Simulation summary

Within r²SCAN+rVV10, a (100)-oriented film of Pb$_{2}$SnS$_{3}$ (≈8-Å-thick layer, film plane {110} in the underlying cubic frame, outermost Pb exchanged for Hg) is found to have a computed direct band gap of 0.643 eV. In$_\text{Ga}$ (site 1 of 2) in Mg$_{2}$Ga (space group P31c) (1 out of 18) was studied in AM05 (remark: doubtful: it includes the strain energy of another functional's geometry), where its energy of substitution equals 0.3 eV. Within r²SCAN, Fe substituting for Cu in TiCu2Al (space group P63/mmc) (1 in 16) (remark: doubtful: the average over energy may be far from the value at the Fermi level itself, and can even change the other way) is found to have a DOS within ~0.4 eV of E$_{F}$ of 0.447 states/eV per atom. Within PBEsol+SOC, the (311) surface of L12 MnPt3 (space group Pm-3m) (5.8 Å film) is found to have a WF of 5.1 eV. The (10-10) surface of SrRh2 (space group P63/mmc) (14.0 Å film) was studied in r²SCAN, where its DOS within ~0.2 eV of E$_{F}$ equals 1.054 states/eV per atom. Hf$_{12}$CoPt$_{3}$ (space group Fm$\bar{3}$) was studied in BEEF-vdW, where its volume equals 20 Å³/atom. Within PBEsol, the scheelite-type calcium molybdate (001) surface (space group I4$_{1}$/a) (slab thickness = 8.5 Å) is found to have a surface energy per unit area of 0.5 J/m2. Within r²SCAN+SOC, Va$_\text{C}^{×}$ (next to 6 V) in NbVC (space group P3m1) (36-site supercell, all Δμ = 0 relative to the elemental phases) is found to have a ΔE$_{f}$ of 3.2 eV. Vac$_\text{Pd}^{×}$ (site 3 of 4) in MgHf$_{2}$Pd$_{9}$ (space group P4/mmm) (24-site supercell, all Δμ = 0 relative to the elemental phases) was studied in r²SCAN, where its ΔE$_{f}$ equals 2.1 eV. Within PBEsol+DMFT, Ba$_{3}$Ti$_{2}$MoO$_{9}$ (space group P$\bar{3}$m1) is found to have a largest long-lived d-shell local moment in the paramagnetic state of 1.476 μ_B and a largest instantaneous d-shell moment m$_{inst}$ of 2.033 μ_B. A neutral Mn vacancy in MnBr2 (space group P63mc) (24-atom cell, Br-rich) was studied in MACE-MPA-0 (machine-learned potential) (remark: doubtful: it includes the strain energy of another functional's geometry), where its ΔE$_{f}$ equals -1.1 eV. The (10-10) surface of KCrS2 (space group P-3m1) (6.2 Å film) was studied in HSE12, where its electron affinity (EA) equals 3.5 eV. Ga4Sb3As (space group Amm2) was studied in PBEsol, where its computed band gap equals 0.0 eV. Experiment gives GaAs0.25Sb0.75 (alloy, F-43m) a band gap of 0.68 eV (polycrystal, 300 K, optical). Within MACE-MPA-0 (machine-learned potential), Ti4CrWGa4 (space group P4/m) is found to have an E$_{f}$ of -0.3 eV/atom. the Rh$_{2}$Pd (0001) surface (space group P$\bar{3}$m1) (slab thickness = 6.6 Å) was studied in r²SCAN+SOC, where its WF equals 5.2 eV. Within r²SCAN+rVV10, S substituting for Te (3-fold site) in GeBi2Te4 (space group R-3m) (1 in 16) is found to have an energy of substitution of -0.2 eV. Vac$_\text{Si}^{×}$ in TiPtSi (space group P6$_{3}$mc) (36-site supercell, all Δμ = 0 relative to the elemental phases) was studied in PBEsol, where its ΔE$_{f}$ equals 3.3 eV. the fluorite neptunium dioxide (110) surface (slab thickness = 9.4 Å) was studied in PBEsol, where its average distance from each atom to its closest neighbor equals 2.238 angstrom, its distance between the top and bottom atomic planes of the slab equals 7.458 angstrom and its shortest interatomic contact equals 2.188 angstrom. Within LDA, the BaCd (110) surface (space group Pm$\bar{3}$m) (slab thickness = 5.9 Å) is found to have a DOS within ~0.2 eV of E$_{F}$ of 1.245 states/eV per atom. Within r²SCAN, BaCa$_{2}$P$_{2}$ (space group P$\bar{3}$m1) is found to have a lattice parameter a of 4.767 angstrom and a unit cell dimension c of 7.854 angstrom. Within PBEsol, the CsCaInBr$_{6}$ (11$\bar{2}$0) surface (space group P312) (slab thickness = 10.8 Å) is found to have a surface energy per unit area of 0.2 J/m2. Within SOGGA, Cl substituting for Se (next to 1 Sn and 2 Zr) in ZrSnS2Se2 (space group C2/m) (1 in 8) (remark: doubtful: it includes the strain energy of another functional's geometry) is found to have an energy of substitution of -1.4 eV. Y$_\text{Mg}^{×}$ in Mg$_{3}$Y$_{3}$PtSi$_{2}$ (space group P$\bar{6}$2m) (27-site supercell, all Δμ = 0 relative to the elemental phases) was studied in rev-vdW-DF2 (remark: doubtful: it includes the strain energy of another functional's geometry), where its ΔE$_{f}$ equals 0.3 eV. the SrCaAuZn (010) surface (space group Amm2) (slab thickness = 6.5 Å) was studied in PBEsol+D3, where its WF equals 3.2 eV. Within r²SCAN, ZrCd (space group P4/nmm) is found to have a DOS within ~0.2 eV of E$_{F}$ of 0.691 states/eV per atom and a Fermi velocity averaged over the Fermi surface of 4.056 10⁵ m/s. Sn$_\text{Te}$ in NiAs-type magnesium telluride (1 out of 36) was studied in r²SCAN, where its energy of substitution equals 3.5 eV. Within PBEsol, a neutral B vacancy in a sheet of BSe (36-atom cell) (remark: doubtful) is found to have a net μ$_{spin}$ per cell of 0.333 μ_B and a largest atomic spin magnetic moment of 0.043 μ_B. Within HSE06, Eu$_\text{La}$ in low-temperature orthorhombic La$_{2}$NiO$_{4}$ (12.5% Eu doping) (remark: doubtful: it relaxed to a cell whose proportions differ from the given one's by over 8%) is found to have a DOS within ~0.4 eV of E$_{F}$ of 0.050 states/eV per atom, a spin polarization ratio near the Fermi energy of 100 %, a net μ$_{spin}$ per cell of 14 μ_B and a largest atomic spin magnetic moment of 5.954 μ_B. Within SevenNet-0 (machine-learned potential), Vac$_\text{Ta}^{×}$ in TaWMo$_{3}$N$_{5}$ (space group P3m1) (40-site supercell, all Δμ = 0 relative to the elemental phases) is found to have a ΔE$_{f}$ of 1.4 eV. the Au$_{3}$Cu$_{2}$Ge (110) surface (space group P4/mmm) (slab thickness = 8.8 Å) was studied in HSE12+SOC, where its computed band gap equals 0.0 eV. Within r²SCAN+SOC, Sr$_{2}$LaRh (space group R3m) is found to have a volume of 41 Å³/atom. Vac$_\text{W}^{×}$ (site 1 of 5) in W$_{5}$AlN$_{6}$ (space group P3m1) (supercell of 48 atoms) was studied in r²SCAN, where its average outward movement of the atoms coordinating the defect site equals -0.058 angstrom and its maximum host-atom displacement Δr$_{max}$ equals 0.241 angstrom.